| compound | space group | case | method | result | experimental value |
|---|---|---|---|---|---|
| YSc3S6 | Ia-3, no. 206 | - | DFT-r2SCAN | density 3.07 g/cm³; energy above competing phases 59 meV/atom; cohesive energy 5.59 eV/atom | - |
| Th2Tc3CoSi4 | Ccce, no. 68 | - | DFT-r2SCAN | density 8.96 g/cm³; energy above competing phases 8 meV/atom; cohesive energy 6.12 eV/atom; states at Fermi level 0.65 per eV per atom | - |
| NaRu11O44(BrO3) | P1, no. 1 | - | optB86b-vdW | density 3.44 g/cm³; energy above competing phases 43 meV/atom | - |
| TaW2 | I4/mmm, no. 139 | - | DFT-PBEsol | density 18.72 g/cm³; energy above competing phases -9 meV/atom; states at Fermi level 0.37 per eV per atom | - |
| Y3IrC | Cmcm, no. 63 | - | DFT-r2SCAN | density 7.37 g/cm³; energy above competing phases 89 meV/atom; cohesive energy 5.98 eV/atom; states at Fermi level 0.55 per eV per atom | - |
| LaCoGe | P4/nmm, no. 129 | nonmagnetic calculation | DFT-r2SCAN | density 7.26 g/cm³; cohesive energy 4.71 eV/atom; states at Fermi level 0.724 per eV per atom | - |
| NaCa6O6(O2) | P21/c, no. 14 | - | r2SCAN+U | density 3.21 g/cm³; energy above competing phases 26 meV/atom | - |
| Cu2Ni4(TeO6)(TeO3)2 | P-1, no. 2 | - | r2SCAN+U | density 5.88 g/cm³; energy above competing phases 48 meV/atom | - |
| Ti2WC3 | P-3m1, no. 164 | - | DFT-r2SCAN | density 8.59 g/cm³; energy above competing phases 74 meV/atom; cohesive energy 7.37 eV/atom; states at Fermi level 0.27 per eV per atom | - |
| NaLi12Cu5Sn6 | P3m1 | - | DFT-r2SCAN | density 4.87 g/cm³; energy above competing phases 35 meV/atom; cohesive energy 2.76 eV/atom; states at Fermi level 0.28 per eV per atom | - |
| Co5Rh6Ge | P-3m1, no. 164 | - | DFT-r2SCAN | density 10.65 g/cm³; energy above competing phases 148 meV/atom; cohesive energy 5.00 eV/atom; states at Fermi level 0.98 per eV per atom | - |
| Ca3SbAs | Pnma, no. 62 | - | r2SCAN+rVV10 | density 3.33 g/cm³; energy above competing phases 25 meV/atom; cohesive energy 3.78 eV/atom | - |
| Mn5As4 | P-43m | - | DFT-r2SCAN | density 4.83 g/cm³; energy above competing phases 123 meV/atom; cohesive energy 3.38 eV/atom; states at Fermi level 0.34 per eV per atom | - |
| CrB-type CaSi | Cmcm, no. 63 | - | DFT-r2SCAN | density 2.39 g/cm³; energy above competing phases -62 meV/atom; cohesive energy 3.98 eV/atom; states at Fermi level 0.37 per eV per atom | density 2.32 g/cm³ (orthorhombic) |
| Cs15Ca16PdI16Br32 | Cm, no. 8 | - | r2SCAN0 | density 3.88 g/cm³; energy above competing phases 21 meV/atom | - |
| CaAl2C2 | P-3m1 | - | r2SCAN+rVV10 | density 3.04 g/cm³; energy above competing phases -94 meV/atom; cohesive energy 5.40 eV/atom | - |
| ordered CuGa0.5Al0.5Te2 | I-4, no. 82 | - | r2SCAN+rVV10 | density 5.65 g/cm³; energy above competing phases 1 meV/atom; cohesive energy 3.49 eV/atom | - |
| ThCuGeN | P4/nmm, no. 129 | - | DFT-r2SCAN | density 8.98 g/cm³; energy above competing phases -19 meV/atom; cohesive energy 5.63 eV/atom; states at Fermi level 0.29 per eV per atom | - |
| ScCo2 | P63/mmc, no. 194 | nonmagnetic calculation | DFT-r2SCAN | density 6.94 g/cm³; cohesive energy 4.62 eV/atom; states at Fermi level 0.66 per eV per atom | - |
| Y3Zr2Sn3 | P63/mcm, no. 193 | - | DFT-r2SCAN | density 6.46 g/cm³; energy above competing phases 9 meV/atom; cohesive energy 4.95 eV/atom; states at Fermi level 0.78 per eV per atom | - |
| TlZr4Te5 | P-6m2, no. 187 | - | r2SCAN+rVV10 | density 7.72 g/cm³; energy above competing phases 24 meV/atom; cohesive energy 4.83 eV/atom; states at Fermi level 0.39 per eV per atom | - |
| LuScO3 | R-3 | - | DFT-r2SCAN | density 7.06 g/cm³; energy above competing phases 47 meV/atom; cohesive energy 7.19 eV/atom | - |
| K2CuHgInS4 | C2/c | - | DFT-r2SCAN | density 4.23 g/cm³; energy above competing phases 46 meV/atom; cohesive energy 3.09 eV/atom | - |
| CdSe | Pa-3, no. 205 | - | r2SCAN+rVV10 | density 6.18 g/cm³; energy above competing phases 60 meV/atom; cohesive energy 2.68 eV/atom | CdSe (P63mc): cohesive energy 2.46 eV per atom (Born-Haber cycle); CdSe (hexagonal, P63mc): density 5684 kg/m³ (single crystal, 298 K) |